| compound | space group | system | method | net p spin on the atom (in its PAW sphere) [electrons] |
|---|---|---|---|---|
| quartz (silica) | P3221 | nitrogen incorporated on the oxygen sublattice adjacent to magnesium incorporated on the silicon sublattice, charge +1, spin 1, about C1 symmetry, nucleus: N with 1 O at 1.25 Å and 1 Si at 1.93 Å, part of the defect and with the most spin | HSE06 | 0.925 |